Simulation summary

Q: What does r2SCAN+rVV10 give for amorphous In44Sn29Hf27 oxide (remark: a learned potential made the glass)?
A: The mass density ρm is 7.534 g/cm³, the Young's modulus is 126 GPa, the average cation CN is 5.93, the average nearest-neighbor bond length is 2.116 Å and the ΔE_form is -2.33 eV atom⁻¹.

Task: estimate the DFT-r2SCAN result for amorphous Fe75B14Nb6Al5 (remark: a learned potential made the glass).
Answer: mass density ρm 7.282 g/cm³, CN_avg 12.3, average nearest-neighbor bond length 2.536 Å and ΔE_form 0.0337 eV atom⁻¹

Q: What does r2SCAN+rVV10 give for amorphous Ge29S71 (remark: a learned potential made the glass)?
A: The mass density ρm is 2.506 g/cm³, the Young's modulus is 12.1 GPa, the CN_avg is 2.58, the average nearest-neighbor bond length is 2.218 Å and the ΔE_form is -0.241 eV atom⁻¹.

Q: What does r2SCAN+rVV10 give for amorphous (TiO2)0.46(HfO2)0.27(ZrO2)0.27 (remark: a learned potential made the glass)?
A: The mass density ρm is 5.981 g/cm³, the Young's modulus is 132 GPa, the average cation CN is 6.20, the average nearest-neighbor bond length is 2.047 Å and the ΔE_form is -3.51 eV atom⁻¹.

Q: What does r2SCAN+rVV10 give for amorphous Ti71La18Bi11 oxide (remark: a learned potential made the glass)?
A: The mass density ρm is 5.172 g/cm³, the Young's modulus is 105 GPa, the average cation CN is 6.12, the average nearest-neighbor bond length is 2.131 Å and the ΔE_form is -3.23 eV atom⁻¹.

Q: What does r2SCAN+rVV10 give for amorphous La0.51Al0.33Hf0.16O0.678N0.601 (remark: a learned potential made the glass)?
A: The mass density ρm is 6.063 g/cm³, the Young's modulus is 95.4 GPa, the average cation CN is 5.31, the average nearest-neighbor bond length is 2.285 Å and the ΔE_form is -2.56 eV atom⁻¹.

Q: What does r2SCAN+rVV10 give for amorphous Ge48Sb17Se27S8 (remark: a learned potential made the glass)?
A: The mass density ρm is 4.983 g/cm³, the Young's modulus is 39.4 GPa, the CN_avg is 3.16, the average nearest-neighbor bond length is 2.521 Å and the ΔE_form is -0.0371 eV atom⁻¹.

Q: What does DFT-r2SCAN give for amorphous Ni58Fe25Al9Zr8 (remark: a learned potential made the glass)?
A: The mass density ρm is 7.868 g/cm³, the CN_avg is 12.3, the average nearest-neighbor bond length is 2.579 Å and the ΔE_form is -0.135 eV atom⁻¹.

Q: What does r2SCAN+rVV10 give for amorphous Si0.57B0.33Al0.1O1.388N0.264 (remark: a learned potential made the glass)?
A: The mass density ρm is 2.159 g/cm³, the Young's modulus is 63.8 GPa, the average cation CN is 3.65, the average nearest-neighbor bond length is 1.589 Å and the ΔE_form is -2.49 eV atom⁻¹.

Q: What does r2SCAN+rVV10 give for amorphous Ge5Si14Se81 (remark: a learned potential made the glass)?
A: The mass density ρm is 3.857 g/cm³, the Young's modulus is 12.1 GPa, the CN_avg is 2.38, the average nearest-neighbor bond length is 2.330 Å and the ΔE_form is -0.170 eV atom⁻¹.

Q: What does r2SCAN+rVV10 give for amorphous Si48Y36Al16 oxide (remark: a learned potential made the glass)?
A: The mass density ρm is 3.622 g/cm³, the Young's modulus is 103 GPa, the average cation CN is 5.02, the average nearest-neighbor bond length is 1.982 Å and the ΔE_form is -3.34 eV atom⁻¹.

Task: estimate the r2SCAN+rVV10 result for amorphous Ge11Sb10Te65Se14 (remark: a learned potential made the glass).
Answer: mass density ρm 5.432 g/cm³, Young's modulus 18.1 GPa, CN_avg 2.47, average nearest-neighbor bond length 2.720 Å and ΔE_form 0.0221 eV atom⁻¹